{"formula": "BaTeP2O8", "sg": "#12", "xc": "HSE06+BSE", "binding energy E_bind of the lowest momentum-direct exciton [eV]": 0.834, "photon energy of the first optically allowed exciton resonance [eV]": 3.554, "n at 589 nm including e–h interaction": 1.932}
{"formula": "Y2ScGaO6", "sg": "#148", "xc": "G0W0+BSE", "binding energy E_bind of the lowest momentum-direct exciton [eV]": 0.805, "photon energy of the first optically allowed exciton resonance [eV]": 6.151, "onset of the high-absorption region (α ≥ 10/μm) [eV]": 6.112, "reflectivity R(λ = 589 nm) [%]": 11.71, "RI at 589 nm": 2.041}
{"formula": "Ca2Si3O8", "sg": "#12", "xc": "HSE06+BSE", "binding energy E_bind of the lowest momentum-direct exciton [eV]": 0.754, "photon energy of the first optically allowed exciton resonance [eV]": 5.908, "n at 589 nm including e–h interaction": 1.768}
{"formula": "Si2H4O2SSe", "sg": "Pc", "case": "at 3 GPa", "xc": "HSE06+BSE", "binding energy E_bind of the lowest momentum-direct exciton [eV]": 1.225, "photon energy of the first optically allowed exciton resonance [eV]": 3.994, "n at 589 nm including e–h interaction": 2.294}
{"formula": "Ca2CdO3", "sg": "#164", "case": "with the lattice vectors of Ca2MgO3", "xc": "G0W0+BSE", "binding energy E_bind of the lowest momentum-direct exciton [eV]": 0.659, "n at 589 nm including e–h interaction": 2.050}
{"formula": "CO2", "sg": "#166", "xc": "HSE06+BSE", "binding energy E_bind of the lowest momentum-direct exciton [eV]": 5.167, "photon energy of the first optically allowed exciton resonance [eV]": 7.769, "onset of the high-absorption region (α ≥ 10/μm) [eV]": 7.553, "reflectivity R(λ = 589 nm) [%]": 4.076, "RI at 589 nm": 1.506, "experiment": "CO2 (solid, Pa-3): refractive index 1.41 (at 589 nm)"}
{"formula": "C6H3I3", "sg": "#15", "xc": "HSE06+BSE", "binding energy E_bind of the lowest momentum-direct exciton [eV]": 1.502}
{"formula": "NaCdF3", "sg": "Pm-3m", "xc": "G0W0+BSE", "binding energy E_bind of the lowest momentum-direct exciton [eV]": 1.623, "photon energy of the first optically allowed exciton resonance [eV]": 6.249, "onset of the high-absorption region (α ≥ 10/μm) [eV]": 6.017, "reflectivity R(λ = 589 nm) [%]": 3.403, "RI at 589 nm": 1.452}
{"formula": "LaFeO3", "sg": "#99", "xc": "HSE06+BSE", "remark": "doubtful", "binding energy E_bind of the lowest momentum-direct exciton [eV]": 0.473, "photon energy of the first optically allowed exciton resonance [eV]": 3.311, "onset of the high-absorption region (α ≥ 10/μm) [eV]": 3.244, "reflectivity R(λ = 589 nm) [%]": 17.51, "RI at 589 nm": 2.439}
{"formula": "C8H14O6Te2", "sg": "#2", "xc": "HSE06+BSE", "binding energy E_bind of the lowest momentum-direct exciton [eV]": 1.513, "photon energy of the first optically allowed exciton resonance [eV]": 3.676, "n at 589 nm including e–h interaction": 1.905}
{"formula": "β-quartz GeO2", "xc": "G0W0+BSE", "binding energy E_bind of the lowest momentum-direct exciton [eV]": 0.937, "n at 589 nm including e–h interaction": 1.613, "experiment": "GeO2 (amorphous): refractive index 1.6"}
{"formula": "NaAgTlPO4", "sg": "#82", "xc": "HSE06+BSE", "binding energy E_bind of the lowest momentum-direct exciton [eV]": 1.019, "n at 589 nm including e–h interaction": 2.062}
{"formula": "Cs2TeO2F4", "sg": "I4/mmm", "case": "at 3 GPa", "xc": "HSE06+BSE", "binding energy E_bind of the lowest momentum-direct exciton [eV]": 2.757, "photon energy of the first optically allowed exciton resonance [eV]": 3.177}
{"formula": "ScPO4", "sg": "#63", "xc": "G0W0+BSE", "binding energy E_bind of the lowest momentum-direct exciton [eV]": 0.964, "photon energy of the first optically allowed exciton resonance [eV]": 5.903, "n at 589 nm including e–h interaction": 1.790}
{"formula": "BaMg2P2O8", "sg": "#147", "case": "under biaxial strain of -3% in the (0001) plane", "xc": "HSE06+BSE", "binding energy E_bind of the lowest momentum-direct exciton [eV]": 1.172, "photon energy of the first optically allowed exciton resonance [eV]": 5.637, "n at 589 nm including e–h interaction": 1.634}
{"formula": "C4F6", "sg": "#166", "case": "pressurized to 6 GPa", "xc": "HSE06+BSE", "binding energy E_bind of the lowest momentum-direct exciton [eV]": 4.204, "photon energy of the first optically allowed exciton resonance [eV]": 6.173, "n at 589 nm including e–h interaction": 1.579}
{"formula": "SiCl3", "sg": "#148", "case": "pressurized to 0.5 GPa", "xc": "HSE06+BSE", "binding energy E_bind of the lowest momentum-direct exciton [eV]": 1.924, "photon energy of the first optically allowed exciton resonance [eV]": 4.591, "onset of the high-absorption region (α ≥ 10/μm) [eV]": 4.737, "reflectivity R(λ = 589 nm) [%]": 8.233, "RI at 589 nm": 1.805}
{"formula": "Na2AuGaF6", "sg": "#12", "case": "under biaxial strain of -1% in the (100) plane", "xc": "HSE06+BSE", "binding energy E_bind of the lowest momentum-direct exciton [eV]": 3.119}
{"formula": "fcc Ar", "sg": "Fm-3m", "xc": "HSE06+BSE", "binding energy E_bind of the lowest momentum-direct exciton [eV]": 2.502, "photon energy of the first optically allowed exciton resonance [eV]": 7.684, "n at 589 nm including e–h interaction": 1.391, "experiment": "exciton binding energy 2.36 eV (fcc, Wannier series Rydberg from n>1 states; n=1 exciton deviates, exciton series spectra), refractive index 1.29 (solid, at 488 nm, 60 K)"}
{"formula": "H2GaCl5", "sg": "#1", "xc": "HSE06+BSE", "binding energy E_bind of the lowest momentum-direct exciton [eV]": 2.091, "photon energy of the first optically allowed exciton resonance [eV]": 4.295, "n at 589 nm including e–h interaction": 1.734}
{"formula": "H5NCl2", "sg": "#44", "case": "strained +3.6% in shear between [010] and [001]", "xc": "HSE06+BSE", "binding energy E_bind of the lowest momentum-direct exciton [eV]": 1.193, "photon energy of the first optically allowed exciton resonance [eV]": 5.679, "n at 589 nm including e–h interaction": 1.686}
{"formula": "Fr2HfF6", "sg": "#164", "xc": "HSE06+BSE", "binding energy E_bind of the lowest momentum-direct exciton [eV]": 2.729, "photon energy of the first optically allowed exciton resonance [eV]": 6.511, "n at 589 nm including e–h interaction": 1.572}
{"formula": "CmCl3", "sg": "#176", "case": "strained +1.2% in shear between [11-20] and [1-100]", "xc": "HSE06+BSE", "remark": "doubtful", "binding energy E_bind of the lowest momentum-direct exciton [eV]": 1.016, "photon energy of the first optically allowed exciton resonance [eV]": 4.867, "n at 589 nm including e–h interaction": 2.017}
{"formula": "C5H11NO5", "sg": "Cc", "case": "at 6 GPa", "xc": "HSE06+BSE", "binding energy E_bind of the lowest momentum-direct exciton [eV]": 3.402, "photon energy of the first optically allowed exciton resonance [eV]": 5.651, "n at 589 nm including e–h interaction": 1.722}
{"formula": "C2H18CdN2O12S2", "sg": "#2", "case": "pressurized to 1 GPa", "xc": "G0W0+BSE", "binding energy E_bind of the lowest momentum-direct exciton [eV]": 1.467, "n at 589 nm including e–h interaction": 1.579}
{"formula": "Mg2GeO4", "sg": "I-42d", "xc": "HSE06+BSE", "binding energy E_bind of the lowest momentum-direct exciton [eV]": 0.764, "photon energy of the first optically allowed exciton resonance [eV]": 4.409, "n at 589 nm including e–h interaction": 1.746, "experiment": "Mg2GeO4 (spinel, Fd-3m): refractive index 1.768 (at 589 nm)"}
{"formula": "Sr2AgO2Br", "sg": "#166", "xc": "HSE06+BSE", "binding energy E_bind of the lowest momentum-direct exciton [eV]": 1.185, "photon energy of the first optically allowed exciton resonance [eV]": 3.653, "onset of the high-absorption region (α ≥ 10/μm) [eV]": 3.754, "reflectivity R(λ = 589 nm) [%]": 12.35, "RI at 589 nm": 2.084}
{"formula": "C2H9N4O4As", "sg": "#9", "case": "pressurized to 1.5 GPa", "xc": "HSE06+BSE", "binding energy E_bind of the lowest momentum-direct exciton [eV]": 2.351, "photon energy of the first optically allowed exciton resonance [eV]": 4.992, "n at 589 nm including e–h interaction": 1.798}
{"formula": "Sr2Bi2O7", "sg": "#12", "xc": "HSE06+BSE", "binding energy E_bind of the lowest momentum-direct exciton [eV]": 1.052, "photon energy of the first optically allowed exciton resonance [eV]": 1.828, "onset of the high-absorption region (α ≥ 10/μm) [eV]": 1.845}
{"formula": "CaB2F8", "sg": "#164", "case": "+1.6% equibiaxial strain in (0001), other strain components zero", "xc": "HSE06+BSE", "binding energy E_bind of the lowest momentum-direct exciton [eV]": 1.942, "photon energy of the first optically allowed exciton resonance [eV]": 8.516, "n at 589 nm including e–h interaction": 1.405, "experiment": "unstrained CaB2F8 (Pbca): refractive index 1.36 (single crystal, at 589 nm, middle principal value)"}
{"formula": "Rb2PdH6", "sg": "#225", "case": "+1% equibiaxial strain in (001), other strain components zero", "xc": "G0W0+BSE", "binding energy E_bind of the lowest momentum-direct exciton [eV]": 1.408, "n at 589 nm including e–h interaction": 1.757}
{"formula": "C2HgN2O2", "sg": "#64", "case": "pressurized to 3 GPa", "xc": "HSE06+BSE", "binding energy E_bind of the lowest momentum-direct exciton [eV]": 1.276, "n at 589 nm including e–h interaction": 2.008}